{"formula": "TbAl4", "sg": "Imma", "case": "(0 1 1) slab, terminated by a half layer of Al, with Tb beneath", "xc": "r2SCAN", "E_vac − E_F [eV]": 3.20}
{"formula": "MgPdAgGa", "sg": "F-43m", "case": "(1 1 1) slab, Ag-terminated, with Ga beneath", "xc": "r2SCAN", "E_vac − E_F [eV]": 3.99}
{"formula": "Ag2InAlSe4", "sg": "I-4", "case": "vacant selenium site, in the growth environment that most promotes this defect", "xc": "r2SCAN+rVV10 with HSE06 band edges", "ΔE_f(q = +2) with the Fermi energy at the VBM [eV]": 1.05, "ΔE_f(q = 0) with the Fermi energy at the VBM [eV]": 1.85, "ΔE_f(q = -1) with the Fermi energy at the VBM [eV]": 3.35, "ΔE_f(q = -2) with the Fermi energy at the VBM [eV]": 5.24}
{"formula": "lanthanum oxytelluride", "sg": "I4/mmm", "case": "oxygen-site fluorine, in the growth environment that most promotes this defect", "xc": "r2SCAN with HSE06 band edges", "remark": "further charges may be stable", "formation energy (E_F = E_g/2) [eV]": -0.71}
{"formula": "gadolinium oxide chloride", "sg": "P4/nmm", "case": "(0 0 1) slab, Cl-terminated, with Gd beneath", "xc": "r2SCAN", "isotropic surface stress f (tensile positive) [N/m]": 1.8}
{"formula": "HfZrO4", "sg": "Pc", "case": "Ga on Hf's site next to Ti on Hf's site, an ordered alloy", "xc": "HSE06", "remark": "the host may rearrange around Ga_Hf–Ti_Hf(+1); the host may rearrange around Ga_Hf–Ti_Hf(+2)", "double donor level (+2/+1) above E_v [eV]": 0.40, "double donor level (+2/+1) below E_c [eV]": 5.19}
{"formula": "Ni(VO)2(PO4)2", "sg": "P21/c", "xc": "r2SCAN+U", "E_form [eV atom⁻¹]": -2.37}
{"formula": "PrCuGe2", "sg": "Cmcm", "case": "(0 0 1) slab, PrCuGe2-terminated, with PrCuGe2 beneath", "xc": "r2SCAN", "E_vac − E_F [eV]": 3.84}
{"formula": "Cd2Sn2AsP3", "sg": "C2", "case": "Sn on Cd's site, in the growth that favours it most", "xc": "r2SCAN+rVV10 with HSE06 band edges", "remark": "further charges may be stable", "formation energy (E_F = E_g/2) [eV]": 0.38}
{"formula": "cubic diamond (carbon)", "case": "substitutional silver atom", "xc": "HSE06", "double donor level (+2/+1) above E_v [eV]": 0.41, "double donor level (+2/+1) below E_c [eV]": 4.89, "donor level (+1/0) above E_v [eV]": 1.92, "donor level (+1/0) below E_c [eV]": 3.38, "acceptor level (0/-1) above E_v [eV]": 2.94, "acceptor level (0/-1) below E_c [eV]": 2.36}
{"formula": "In4Sn3O12", "sg": "P1", "case": "Zr on In's site, site 1a at 0 0 0", "xc": "HSE06", "remark": "further charges may be stable", "donor level (+1/0) above E_v [eV]": 2.75, "donor level (+1/0) below E_c [eV]": 0.00}
{"formula": "Ba(O2)2", "sg": "P21/c", "case": "(010) surface, ending in O over O and Ba", "xc": "r2SCAN", "local magnetic moment of the topmost O atoms [μ_B]": 0.49}
{"formula": "Pd5Se", "sg": "C2/m", "case": "(0 0 1) slab, Se-terminated, with Pd beneath", "xc": "r2SCAN", "E_vac − E_F [eV]": 4.88}
{"formula": "neodymium gallium borate", "sg": "R32", "case": "boron-site beryllium, on the 9e position, fractional coordinates 0.44, 0, 0.5", "xc": "r2SCAN with HSE06 band edges", "remark": "further charges may be stable", "N_unpaired (q = 0)": 1, "N_unpaired (q = -1)": 0.00}
{"formula": "Mg3ZnO4", "sg": "Cm", "case": "zinc-site aluminum", "xc": "r2SCAN with HSE06 band edges", "donor level (+1/0) above E_v [eV]": 4.21, "donor level (+1/0) below E_c [eV]": 0.11}
{"formula": "wurtzite gallium mononitride", "sg": "P63mc", "case": "pair made of nitrogen-site oxygen and gallium-site lithium", "xc": "r2SCAN", "energy of the lowest-lying structure found with net charge -1 and pair distance 3.23 Å, referenced to the closest pair [eV]": 0.85, "energy of the lowest-lying structure found with net charge -1 and pair distance 3.73 Å, referenced to the closest pair [eV]": 0.93, "energy of the lowest-lying structure found with net charge -1 and pair distance 3.74 Å, referenced to the closest pair [eV]": 0.93, "energy of the lowest-lying structure found with net charge -1 and pair distance 4.54 Å, referenced to the closest pair [eV]": 0.95}
{"formula": "La2MgGeO6", "sg": "R-3", "case": "La vacancy", "xc": "HSE06", "donor level (+1/0) above E_v [eV]": 0.97, "donor level (+1/0) below E_c [eV]": 5.03, "triple acceptor level (-2/-3) above E_v [eV]": 1.17, "triple acceptor level (-2/-3) below E_c [eV]": 4.83}
{"formula": "anatase titanium(IV) oxide", "case": "pair made of titanium-site yttrium and titanium-site magnesium", "xc": "r2SCAN", "remark": "the host may rearrange around Mg_Ti–Y_Ti(+1); a lower state of Mg_Ti–Y_Ti(+1) may be missing; the host may rearrange around Y_Ti(+1)", "binding energy ((Mg_Ti-Y_Ti)⁺¹ from Mg_Ti⁰ + Y_Ti⁺¹, energy released on pairing) [eV]": 0.92}
{"formula": "Cd4TeSe3", "sg": "P-43m", "case": "(2 1 0) slab, terminated by a half layer of Se, with Cd, Te (out of TeSe) and Cd beneath, from the bulk band edges", "xc": "HSE06", "ionization potential (IP) [eV]": 6.65}
{"formula": "Hf3Zr3GaSb2", "sg": "P-62m", "case": "(0001) surface, ending in Zr3Ga over Hf3Sb2 and, on the other side, ending in Hf3Sb2 over Zr3Ga", "xc": "r2SCAN", "mean surface excess energy per unit area [J/m2]": 1.90, "directionally averaged mean tensile surface stress f [N/m]": 1.5}
{"formula": "Ba2CaSeO6", "sg": "Fm-3m", "case": "(111) surface, ending in half a plane of Ca over Ba", "xc": "r2SCAN", "surface LUMO depth below the bulk conduction band minimum [eV]": 0.78, "isotropic surface stress f (tensile positive) [N/m]": 0.7}
{"formula": "CdZnTe2", "sg": "P-4m2", "case": "(0 0 1) slab, terminated by a half layer of Cd, with Te beneath, from the bulk band edges", "xc": "HSE06", "electron affinity χ [eV]": 3.51}
{"formula": "Pb3SnTe4", "sg": "P4/mmm", "case": "(1 1 1) slab, terminated by a half layer of SnTe, with PbTe beneath, from the bulk band edges", "xc": "r2SCAN+rVV10", "electron affinity χ [eV]": 3.78}
{"formula": "Al2HfO5", "sg": "Cmcm", "case": "(1 0 0) slab, Al2HfO5-terminated, with Al2HfO5 beneath, from the bulk band edges", "xc": "r2SCAN", "ionization potential (IP) [eV]": 6.42}
{"formula": "sulvanite-type Cu3VTe4", "sg": "P-43m", "case": "(111) surface, ending in 3 Cu over 4 Te, from the bulk band edges", "xc": "r2SCAN+rVV10", "electron affinity χ [eV]": 4.79}
{"formula": "dichromium pentafluoride", "sg": "C2/c", "xc": "r2SCAN+U", "energy above the convex hull [meV per atom]": 10, "density ρ [g/cm3]": 3.70}
{"formula": "rock salt rubidium hydride", "case": "interstitial hydrogen, atomic chemical potentials pinned by the products of host decomposition", "xc": "r2SCAN+rVV10 with HSE06 band edges", "formation energy (E_F = E_g/2) [eV]": 1.09}
{"formula": "Na3NiH5", "sg": "Cmcm", "case": "(1 0 0) slab, NaH-terminated, with NaNiH3 beneath", "xc": "r2SCAN", "surface energy σ [J/m2]": 0.39}
{"formula": "BaZnSnS4", "sg": "Fdd2", "case": "tin-site nickel, on the 16b lattice site at 0.07, 0.38, 0.29", "xc": "HSE06", "remark": "further charges may be stable", "transition level (+2/0) above E_v [eV]": 0.34, "transition level (+2/0) below E_c [eV]": 3.07, "acceptor level (0/-1) above E_v [eV]": 0.96, "acceptor level (0/-1) below E_c [eV]": 2.46, "double acceptor level (-1/-2) above E_v [eV]": 2.03, "double acceptor level (-1/-2) below E_c [eV]": 1.38}
{"formula": "Y3CuO6", "sg": "P-1", "case": "(1 1 0) slab, O-terminated, with O and Y beneath, from the bulk band edges", "xc": "r2SCAN", "electron affinity χ [eV]": 4.85}
{"formula": "V6GaSi", "sg": "Pm-3", "case": "(1 0 0) slab, V-terminated, with V2Si beneath", "xc": "r2SCAN", "E_vac − E_F [eV]": 3.62}
{"formula": "Sc2O3", "sg": "Ia-3", "case": "H migration by the interstitial mechanism, bixbyite, charge +1", "xc": "HSE06", "migration barrier in all three dimensions [eV]": 0.94}